According to HSE06, a N_Si center in beta-silicon nitride (charge -2, spin 1/2, about C1 symmetry, nucleus: N with 1 N at 1.43 Å and 2 Si at 1.73 to 1.78 Å, 1.43 Å from the atom with the most spin) has a ¹⁴N Fermi contact hyperfine constant of -3.50 MHz, a nitrogen-14 anisotropic hyperfine parameter (A∥ − a)/2 of 3.75 MHz, an e²Qq/h (¹⁴N) of 4.17 MHz, an asymmetry of the EFG tensor of 0.89, a ∫(ρ↑ − ρ↓) dV over the atom's Voronoi cell of 0.065 electrons and an integrated s spin density inside the atomic PAW sphere of -0.001 electrons.

According to r2SCAN on HSE06 geometries, a Ni_i center in gallium(III) nitride (GaN) (charge +2, spin 1, about C3v symmetry, nucleus: N with 4 Ga at 1.99 to 2.01 Å and 1 Ni at 2.32 Å, 2.32 Å from the atom with the most spin, mean of 3 alike) (remark: in a test radical the isotropic part was over 25% off the all-electron value) has a ¹⁴N Fermi contact hyperfine constant of 10.2 MHz and a nitrogen-14 anisotropic hyperfine parameter (A∥ − a)/2 of 2.33 MHz.

At the PBEsol on HSE06 geometries level, interstitial C in wurtzite AlN (space group P63mc) (charge 0, spin 1, about Cs symmetry, nucleus: N with 1 C at 1.31 Å and 2 Al at 1.81 to 1.86 Å, 1.31 Å from the atom with the most spin) (remark: the ground state is unsure) shows a ¹⁴N Fermi contact hyperfine constant of 3.16 MHz, a nitrogen-14 anisotropic hyperfine parameter (A∥ − a)/2 of 7.75 MHz, an e²Qq/h (¹⁴N) of 1.06 MHz and a ∫(ρ↑ − ρ↓) dV over the atom's Voronoi cell of 0.609 electrons.